DFT results

short-circuited Ru/wz-Al0.67Sc0.33N/Ru heterostructure with all layers (0001)-oriented, 8 cation planes thick, ordered alloy with zigzag chains of the rarer cation, hcp Ru strained to fit the film, abrupt single-domain model, with 2/3 N added for each outermost cation at its top interface, polarized toward the top interface / r2SCAN+rVV10 (remark: not checked against measurements) / through-thickness electric field in the film (positive along P, negative against it) 3.8 MV/cm
MFM capacitor of tetragonal (P4mm) PbZr0.5Ti0.5O3 (001) with its Rh-terminated RhAl(001) top and bottom electrodes shorted, 17 cation planes thick, ending in PbO, ordered alloy, CsCl-type RhAl strained to fit the film, abrupt single-domain model / r2SCAN+rVV10 (remark: not checked against measurements; the electrode is strained by up to 5.2%) / through-thickness electric field in the film (positive along P, negative against it) -1.2 MV/cm
a shorted capacitor of polar (Pca21) ZrO2 (111) between Ru(0001) electrodes, 10 cation planes thick, hcp Ru strained to fit the film, abrupt single-domain model, polarization counted from cubic fluorite / LDA on r2SCAN+rVV10 geometries (remark: not checked against measurements) / through-thickness electric field in the film (positive along P, negative against it) 0.8 MV/cm
a shorted capacitor of wurtzite Ga0.67Sc0.33N (0001) between Ti-ended TiC(111) electrodes, 8 cation planes thick, ordered alloy with zigzag chains of the rarer cation, rock-salt TiC strained to fit the film, single domain / RPBE on r2SCAN+rVV10 geometries (remark: not checked against measurements; the electrode is strained by up to 6.3%; an interface reacted; rough, as the potential in the film isn't linear) / through-thickness electric field in the film (positive along P, negative against it) -2.6 MV/cm
wurtzite ZnO(0001) capacitor with short-circuited W(110) electrodes, 8 cation planes thick, bcc W strained to fit the film, single domain / LDA on r2SCAN+rVV10 geometries (remark: not checked against measurements; an interface reacted; sensitive to the k-mesh; a band edge is near the Fermi level in r2SCAN+rVV10, so carriers may spill into the film) / through-thickness electric field in the film (positive along P, negative against it) 0.8 MV/cm
a shorted capacitor of polar (Pca21) Hf0.5Zr0.5O2 (111) between Ru(0001) electrodes, 6 cation planes thick, ordered alloy, hcp Ru strained to fit the film, abrupt single-domain model, polarization counted from cubic fluorite, with Al in place of the metal of the electrode's first plane at its top interface, polarized toward the top interface / TASK on r2SCAN+rVV10 geometries (remark: not checked against measurements) / through-thickness electric field in the film (positive along P, negative against it) -2.3 MV/cm
wurtzite Zn0.67Mg0.33O(0001) capacitor with short-circuited Rh(111) electrodes, 8 cation planes thick, ordered alloy with zigzag chains of the rarer cation, fcc Rh strained to fit the film, abrupt single-domain model / PBEsol on r2SCAN+rVV10 geometries (remark: not checked against measurements; a band edge is near the Fermi level in r2SCAN+rVV10, so carriers may spill into the film) / through-thickness electric field in the film (positive along P, negative against it) 3.1 MV/cm
short-circuited Cr(001)/PbZr0.5Ti0.5O3(001)/Cr(001) capacitor with a tetragonal P4mm film, 17 cation planes thick, ending in PbO, ordered alloy, bcc Cr strained to fit the film, abrupt single-domain model / r2SCAN+rVV10 (remark: not checked against measurements; sensitive to spin; a band edge is near the Fermi level in r2SCAN+rVV10, so carriers may spill into the film) / through-thickness electric field in the film (positive along P, negative against it) 0.6 MV/cm